{"compound": "orthorhombic PtPdAuIn", "space_group": "Pmm2, no. 25", "method": "PET-MAD-S 1.6 (machine-learned potential)", "remark": "without LO-TO splitting", "highest zone-center phonon frequency [cm-1]": 166}
{"compound": "TaSiC2", "space_group": "R3m", "method": "PET-OMat-S (machine-learned potential)", "remark": "without LO-TO splitting", "highest zone-center phonon frequency [cm-1]": 722}
{"compound": "orthorhombic HfZrN", "space_group": "Pmn2₁, no. 31", "method": "PET-OMat-S (machine-learned potential)", "remark": "without LO-TO splitting", "highest zone-center phonon frequency [cm-1]": 502}
{"compound": "monoclinic In₃PAsSb", "space_group": "Cm, no. 8", "method": "PET-MAD-S 1.6 (machine-learned potential)", "remark": "without LO-TO splitting", "highest zone-center phonon frequency [cm-1]": 303}